Calculated properties

Formula & System & Theory & Remark & Result \\
\hline
aqueous oxidation of the Si-Si bond of Si(OSiH3)(SiH3)2-SiH3 (a cluster model of silicon under its native oxide) by peracetic acid & multistep oxidation in 1 M etchant with 3 extra explicit solvent waters & ωB97M-V/SMD//B3LYP-D4 & this method missed its lab check; in ωB97M-V/SMD it lies below a neighboring minimum, so is no barrier from that side & ΔG‡(TS1) relative to separated reactants (Si–O formation + 2 H transfers, 25 °C) 68.9 kJ mol⁻¹ \\
Cl⁻-induced Al–N bond scission in the AlN model cluster Al(OH)$_2$(H$_2$O)-NHAl(OH)$_2$(H$_2$O) in water & 1 M etchant, 3 more waters treated explicitly, bond from the metal to the incoming group forms first & PBE0-D3(BJ)/SMD//B3LYP-D4 & this method missed its lab check; in ωB97M-V/SMD it lies below a neighboring minimum, so is no barrier from that side; includes the metal's uptake of water; the metal may hold too few waters; forms with a further bridge, which can be much lower, were left out & Gibbs free energy change at 25 °C from the separated reactants to transition state 1 (Al-Cl bond-forming step) 11.7 kJ mol⁻¹ \\
wet chemical oxidation of the Si-Si bond of Si(SiH$_3$)F$_2$-SiH$_3$ (Si cluster model) with aqueous H$_2$SO$_5$ & 1 mol dm⁻³ preassociated etchant, 3 further water molecules treated explicitly, oxidation in more than one elementary step & ωB97M-V/C-PCM//B3LYP-D4 & this method missed its lab check; in ωB97M-V/SMD it lies below a neighboring minimum, so is no barrier from that side & Gibbs free energy of the first transition state (Si-O bond formation and H transfer) relative to the separated reactants at 25 °C 72.1 kJ mol⁻¹ \\
the aqueous cleavage of the Ge-O bond of GeF3-OGe(OH)3 (a cluster model of GeO2) by HF with H3O⁺ & 3 further explicit waters, etchant at 1 mol/L, its parts already together, associative path & PBE0-D3(BJ)/SMD//B3LYP-D4 & this method missed its lab check; in ωB97M-V/SMD it lies below a neighboring minimum, so is no barrier from that side & Gibbs free energy change at 25 °C from the separated reactants to transition state 1 (Ge-O bond-forming step) 25.3 kJ mol⁻¹; free energy of the H-transfer transition state TS3 relative to the isolated reactants at 25 °C -35.0 kJ mol⁻¹ \\
H$_3$PO$_4$-assisted hydrolysis of the Si–Si bond in the silicon cluster model SiH(SiH$_3$)$_2$-SiH$_3$ in aqueous solution & 3 additional explicit water molecules, 1 M etchant, associative mechanism & r²SCAN-D4/SMD//B3LYP-D4 & this method missed its lab check; in ωB97M-V/SMD it lies below a neighboring minimum, so is no barrier from that side & ΔG‡(TS1) relative to separated reactants (Si–O formation + 2 H transfers, 25 °C) 129.2 kJ mol⁻¹ \\
aqueous-phase Si–N bond cleavage by H2O in the silicon nitride model cluster SiF$_3$-NH$_2$ & 3 additional explicit water molecules, pure water, associative mechanism & ωB97M-V/SMD//B3LYP-D4 & this method missed its lab check; no saddle was found, so a constrained structure stands in for it & Gibbs free energy change at 25 °C from the separated reactants to transition state 1 (Si-O bond-forming step) 21.4 kJ mol⁻¹ \\
aqueous cleavage of the Si-O bond of Si(OSi(OH)3)F2-OSi(OH)3 (a cluster model of SiO2) by H3PO4 & 3 additional explicit water molecules, 1 M etchant, associative mechanism & ωB97M-V/SMD//B3LYP-D4 & this method missed its lab check; in ωB97M-V/SMD it lies below a neighboring minimum, so is no barrier from that side & Gibbs free energy change at 25 °C from the separated reactants to transition state 1 (Si-O bond-forming step) 16.3 kJ mol⁻¹ \\
NH$_3$-assisted aqueous-phase reaction Ge(GeH$_3$)(OH)$_2$-GeH$_3$ + H2O (Ge–Ge cleavage, Ge cluster model) & 3 additional explicit water molecules, 1 M etchant, associative mechanism & ωB97M-V/C-PCM//B3LYP-D4 & this method missed its lab check; in ωB97M-V/SMD it lies below a neighboring minimum, so is no barrier from that side & Gibbs free energy of the first transition state (Ge-O bond formation and H transfer) relative to the separated reactants at 25 °C 49.5 kJ mol⁻¹ \\
Si-Ge bond breaking by H2O in the water-solvated SiH$_2$(GeH$_3$)-GeH$_3$ cluster model of SiGe & 3 additional explicit water molecules, pure water, associative mechanism & PBE0-D3(BJ)/SMD//B3LYP-D4 & this method missed its lab check; in ωB97M-V/SMD it lies below a neighboring minimum, so is no barrier from that side & ΔG‡(TS1) relative to separated reactants (Si–O formation + 2 H transfers, 25 °C) 103.0 kJ mol⁻¹ \\
aqueous Si(CH$_2$SiH$_3$)$_2$(OH)-CH$_2$SiH$_3$ + F⁻ reaction (Si-C cleavage, SiC or SiCO cluster model) & 3 additional explicit water molecules, 1 M etchant, associative mechanism & ωB97M-V/C-PCM//B3LYP-D4 & this method missed its lab check; in ωB97M-V/SMD it lies below a neighboring minimum, so is no barrier from that side & Gibbs free energy change at 25 °C from the separated reactants to transition state 1 (Si-F bond-forming step) 65.6 kJ mol⁻¹ \\
the aqueous cleavage of the Si-O bond of Si(OH)2-O in the ring Si(OH)2O(Si(OH)2O)2 (a cluster model of strained SiO2) by water & 3 further explicit waters, in pure water, associative path & ωB97M-V/SMD//B3LYP-D4 & this method missed its lab check; in ωB97M-V/SMD it lies below a neighboring minimum, so is no barrier from that side & ΔG‡(TS1) relative to separated reactants (Si–O formation + 2 H transfers, 25 °C) 72.5 kJ mol⁻¹ \\
Si-O bond rupture in the SiGe-oxide model cluster SiF$_3$-OGe(OH)$_3$ by the F⁻ anion in aqueous media & 3 additional explicit water molecules, 1 M etchant, associative mechanism & ωB97M-V/SMD//B3LYP-D4 & this method missed its lab check; no saddle was found, so a constrained structure stands in for it; in ωB97M-V/SMD it lies below a neighboring minimum, so is no barrier from that side & Gibbs free energy change at 25 °C from the separated reactants to transition state 1 (Si-F bond-forming step) 12.7 kJ mol⁻¹ \\
reaction Si(SiH$_3$)F$_2$-SiH$_3$ + H$_3$PO$_4$ (Si-Si cleavage, aqueous, Si cluster model) & 3 additional explicit water molecules, 1 M etchant, associative mechanism & r²SCAN-D4/SMD//B3LYP-D4 & this method missed its lab check; in ωB97M-V/SMD it lies below a neighboring minimum, so is no barrier from that side; the vibrations don't confirm a saddle & Gibbs free energy change at 25 °C from the separated reactants to transition state 1 (Si-O bond-forming step) 19.5 kJ mol⁻¹ \\
Ge–Ge bond oxidation in GeH(OH)$_2$-GeH$_3$ (a germanium cluster model) by H$_2$O$_2$ in aqueous solution & multistep oxidation in 1 M etchant with 3 extra explicit solvent waters & r²SCAN-D4/SMD//B3LYP-D4 & this method missed its lab check; in ωB97M-V/SMD it lies below a neighboring minimum, so is no barrier from that side & ΔG‡(TS1) relative to separated reactants (Ge–O formation + 2 H transfers, 25 °C) 61.7 kJ mol⁻¹ \\
the aqueous cleavage of the In-O bond of [In(OH)3-OSi(OH)3]⁻ (a cluster model of a silicate of In) by H3PO4 & 3 further explicit waters, etchant at 1 mol/L, a path on which the metal first binds the new group & ωB97M-V/C-PCM//B3LYP-D4 & this method missed its lab check; no saddle was found, so a constrained structure stands in for it; includes the metal's uptake of water; the metal may hold too few waters; forms with a further bridge, which can be much lower, were left out & Gibbs free energy change at 25 °C from the separated reactants to transition state 1 (In-O bond-forming step) -26.4 kJ mol⁻¹ \\
oxidation of the Ge–Sn bond in the GeSn cluster model GeF$_3$-SnH$_3$ by H$_2$O$_2$ in aqueous solution & multistep oxidation in 1 M etchant with 3 extra explicit solvent waters & ωB97M-V/C-PCM//B3LYP-D4 & this method missed its lab check; the vibrations don't confirm a saddle & Gibbs free energy change at 25 °C from the separated reactants to transition state 1 (Sn-O bond-forming step) 40.4 kJ mol⁻¹ \\
aqueous oxidation of the Si-C bond of Si(OH)3-CH2SiH3 (a cluster model of SiC or SiCO) by H2O2 with F⁻ & 1 mol dm⁻³ preassociated etchant, 3 further water molecules treated explicitly, oxidation in more than one elementary step & ωB97M-V/SMD//B3LYP-D4 & this method missed its lab check; in ωB97M-V/SMD it lies below a neighboring minimum, so is no barrier from that side & Gibbs free energy of the first transition state (Si-O bond formation and H transfer) relative to the separated reactants at 25 °C 64.6 kJ mol⁻¹ \\
combined attack of H$_3$PO$_4$(aq) and H$_3$O⁺(aq) that cleaves the Si–N bond in silicon nitride modeled as the cluster SiF$_3$-NHSiH$_3$ & associative mechanism, 3 additional explicit waters, preformed etchant complex at 1 mol/L & PBE0-D3(BJ)/SMD//B3LYP-D4 & this method missed its lab check; in ωB97M-V/SMD it lies below a neighboring minimum, so is no barrier from that side & Gibbs free energy change at 25 °C from the separated reactants to transition state 1 (Si-O bond-forming step) 29.8 kJ mol⁻¹ \\
wet-etch step in which F⁻(aq) cleaves the B-O bond of BF$_2$-OSi(OH)$_3$ (model cluster for borosilicate glass) & 3 additional explicit water molecules, 1 M etchant, associative mechanism & ωB97M-V/SMD//B3LYP-D4 & this method missed its lab check; no saddle was found, so a constrained structure stands in for it; in ωB97M-V/SMD it lies below a neighboring minimum, so is no barrier from that side & Gibbs free energy change at 25 °C from the separated reactants to transition state 1 (B-O bond-forming step) 9.7 kJ mol⁻¹ \\
the aqueous cleavage of the Si-O bond of SiH3-OSiH3 (a cluster model of hydrogen silsesquioxane) by OH⁻ & 3 further explicit waters, etchant at 1 mol/L, associative path & r²SCAN-D4/SMD//B3LYP-D4 & this method missed its lab check; in ωB97M-V/SMD it lies below a neighboring minimum, so is no barrier from that side & Gibbs free energy of the first transition state (Si-O bond formation and H transfer) relative to the separated reactants at 25 °C 28.4 kJ mol⁻¹ \\
Si–N bond cleavage by aqueous HF$_2$⁻ in the silicon nitride cluster model SiF$_3$-NHSiH$_3$ & 3 additional explicit water molecules, 1 M etchant, associative mechanism & PBE0-D3(BJ)/SMD//B3LYP-D4 & this method missed its lab check; the vibrations don't confirm a saddle & Gibbs free energy change at 25 °C from the separated reactants to transition state 1 (Si-F bond-forming step) 26.5 kJ mol⁻¹ \\
the aqueous cleavage of the Sn-O bond of Sn(CH3)(OH)2-OSn(OH)2CH3 (a cluster model of a tin-oxo resist) by oxalic acid & 3 further explicit waters, etchant at 1 mol/L, a path on which the metal first binds the new group & LC-ωPBE-D3(BJ)/SMD//B3LYP-D4 & this method missed its lab check; no saddle was found, so a constrained structure stands in for it; includes the metal's uptake of water; the metal may hold too few waters; forms with a further bridge, which can be much lower, were left out & Gibbs free energy change at 25 °C from the separated reactants to transition state 1 (Sn-O bond-forming step) -3.4 kJ mol⁻¹ \\
the aqueous cleavage of the W-O bond of WO2(OH)-OWO2OH (a cluster model of WO3) by H2PO4⁻ & 3 further explicit waters, etchant at 1 mol/L, a path on which the metal first binds the new group & ωB97M-V/C-PCM//B3LYP-D4 & this method missed its lab check; in ωB97M-V/SMD it lies below a neighboring minimum, so is no barrier from that side; includes the metal's uptake of water; the metal may hold too few waters; forms with a further bridge, which can be much lower, were left out & Gibbs free energy of the first transition state (W-O bond formation and H transfer) relative to the separated reactants at 25 °C -56.2 kJ mol⁻¹ \\
aqueous Si-H bond oxidation with AcOOH as the oxidant in the SiH$_2$(GeH$_3$)-H cluster used to model SiGe & multistep oxidation in 1 M etchant with 3 extra explicit solvent waters & r²SCAN-D4/SMD//B3LYP-D4 & this method missed its lab check; in ωB97M-V/SMD it lies below a neighboring minimum, so is no barrier from that side & ΔG‡(TS1) relative to separated reactants (Si–O formation + 2 H transfers, 25 °C) 70.5 kJ mol⁻¹ \\
the aqueous oxidation of the Ge-H bond of GeH(GeH3)F-H (a cluster model of germanium) by H2O2 & 3 further explicit waters, etchant at 1 mol/L, multistep oxidation & ωB97M-V/SMD//B3LYP-D4 & this method missed its lab check; in ωB97M-V/SMD it lies below a neighboring minimum, so is no barrier from that side & ΔG‡(TS1) relative to separated reactants (Ge–O formation + 2 H transfers, 25 °C) 66.0 kJ mol⁻¹ \\
splitting of the silicon–hydrogen bond of SiH(SiH$_3$)$_2$–H (a cluster mimicking silicon) by NH$_3$ dissolved in water & direct mechanism with no adduct intermediate, 3 additional explicit waters, etchant concentration 1 mol/L & ωB97M-V/C-PCM//B3LYP-D4 & this method missed its lab check; no saddle was found, so a constrained structure stands in for it & G$_{rel}$ of the first TS (Si-N forming, Si-H breaking) at 25 °C, referenced to the free reactants 167.4 kJ mol⁻¹ \\
OH⁻-induced splitting of SiF$_3$-OSiF$_3$ (SiO$_2$ model cluster) at its Si–O bond under aqueous conditions & 3 additional explicit water molecules, 1 M etchant, associative mechanism & LC-ωPBE-D3(BJ)/SMD//B3LYP-D4 & this method missed its lab check; no saddle was found, so a constrained structure stands in for it; in ωB97M-V/SMD it lies below a neighboring minimum, so is no barrier from that side & Gibbs free energy change at 25 °C from the separated reactants to transition state 1 (Si-O bond-forming step) 38.2 kJ mol⁻¹ \\
Ge–Ge oxidation in GeH(GeH$_3$)F–GeH$_3$ (Ge cluster model) by HO$_2$⁻(aq) & multistep oxidation in 1 M etchant with 3 extra explicit solvent waters & ωB97M-V/SMD//B3LYP-D4 & this method missed its lab check; no saddle was found, so a constrained structure stands in for it; in ωB97M-V/SMD it lies below a neighboring minimum, so is no barrier from that side & Gibbs free energy change at 25 °C from the separated reactants to transition state 1 (Ge-O bond-forming step) 16.3 kJ mol⁻¹ \\
cleavage of the Si–Cl bond by water, assisted by NH$_3$, in the Si(SiH$_3$)$_3$–Cl cluster model of halogen-etched silicon in aqueous solution & 3 additional explicit water molecules, 1 M etchant, associative mechanism & r²SCAN-D4/SMD//B3LYP-D4 & this method missed its lab check; no saddle was found, so a constrained structure stands in for it & Gibbs free energy change at 25 °C from the separated reactants to transition state 1 (Si-O bond-forming step) 31.1 kJ mol⁻¹ \\
the aqueous cleavage of the Si-O bond of SiF3-OSiH3 (a cluster model of SiO2) by F⁻ with NH4⁺ & 3 further explicit waters, etchant at 1 mol/L, its parts already together, associative path & PBE0-D3(BJ)/SMD//B3LYP-D4 & this method missed its lab check; no saddle was found, so a constrained structure stands in for it; in ωB97M-V/SMD it lies below a neighboring minimum, so is no barrier from that side & Gibbs free energy change at 25 °C from the separated reactants to transition state 1 (Si-F bond-forming step) 26.0 kJ mol⁻¹ \\
reaction in which OH⁻, accompanied by N(CH$_3$)$_4$⁺, splits the Si–N bond of the silicon nitride model fragment SiF$_3$-N(SiH$_3$)$_2$ in an aqueous medium & associative mechanism, 3 additional explicit waters, preformed etchant complex at 1 mol/L & LC-ωPBE-D3(BJ)/SMD//B3LYP-D4 & this method missed its lab check; no saddle was found, so a constrained structure stands in for it & Gibbs free energy of the first transition state (Si-O bond formation and H transfer) relative to the separated reactants at 25 °C 30.7 kJ mol⁻¹ \\
aqueous cleavage of the Si-Si bond of Si(OSiH3)2(SiH3)-SiH3 (a cluster model of silicon under its native oxide) by F⁻ & 3 additional explicit water molecules, 1 M etchant, associative mechanism & PBE0-D3(BJ)/SMD//B3LYP-D4 & this method missed its lab check; no saddle was found, so a constrained structure stands in for it & Gibbs free energy change at 25 °C from the separated reactants to transition state 1 (Si-F bond-forming step) 73.9 kJ mol⁻¹ \\